Calculations on HgGa2Se2 (space group C2/m) with TM (remark: doubtful) yield a mean electron effective mass of 0.26 electron masses.